First-principles data

AlN (aluminium nitride), Zn–Mg defect pair (ZnAl–MgAl), charge -1, spin 1/2, about Cs symmetry, nucleus: Al with 4 N at 1.85 to 1.91 Å, 2.97 Å from the atom with the most spin / PBEsol on HSE06 geometries (remark: the isotropic part lacks core polarization) / isotropic ²⁷Al hyperfine coupling a 1.54 MHz / axial ²⁷Al hyperfine coupling b (A∥ = a + 2b) 0.34 MHz
α-aluminum(III) oxide (R-3c, #167), Hf–F defect pair (HfAl–FO), charge -1, spin 1/2, about C1 symmetry, nucleus: Al with 5 O at 1.89 to 2.05 Å, 3.05 Å from the atom with the most spin / r²SCAN on HSE06 geometries (remark: the isotropic part lacks core polarization) / isotropic ²⁷Al hyperfine coupling a -114 MHz / axial ²⁷Al hyperfine coupling b (A∥ = a + 2b) -3.56 MHz